| crystal | space group | system | functional | remark | ionization energy [eV] |
|---|---|---|---|---|---|
| lead tin oxide Pb₅SnO₆ | Pm | isolated sheet, 1 layer | r²SCAN+rVV10 | doubtful | 4.38 |
| gallium(III) oxide (Ga₂O₃) | - | (100) surface slab, about 12 Å thick | RPBE+D3 | - | 6.87 |